formula; symmetry; method; result
cesium silver bromide (Cs₃AgBr₄); Pm3̄m; TASK; effective mass of electrons 0.53 m0
Sc₃BrCl₂I₆; Cm; r²SCAN+D3(BJ); E_form -1.70 eV atom⁻¹
Ru-Cu-Ti compound RuCuTi₂; Fm3̄m; DFT-LDA; E_form -0.36 eV atom⁻¹
CsBrCl2; R-3m; HISS; computed lowest direct bandgap 4.562 eV